GaAuCd2Te2S2 (space group Cm) / r2SCAN+rVV10 / E_form -0.38 eV per atom
La2OC2N4 (space group C2/c) / r2SCAN+rVV10 / E_form -1.52 eV per atom
Li2SnSiS4 (space group I-42m) / r2SCAN+rVV10 / E_form -1.02 eV per atom
WBa2O3F4 (space group Cc) / r²SCAN / E_form -3.46 eV per atom
beta-AlCo / r²SCAN / E_form -0.54 eV per atom [experimental value: formation enthalpy -26.4 kcal/mol (CsCl type)]
YLa2Te4 (space group I-42d) / r2SCAN+rVV10 / E_form -1.76 eV per atom
NiBi16Y15O48 (space group P1) / r²SCAN / E_form -2.43 eV per atom
Al3YN4 (space group Cm) / r²SCAN / E_form -1.43 eV per atom